Simulation summary

Within r²SCAN, Ru₈RhSr₇F₄₈ [P1] (remark: the magnetic order is undecided) is found to have a largest atomic moment of 2.17 μB, a magnetisation of 0.10 T and a lead of parallel spins over the best other order of -1 meV per magnetic atom.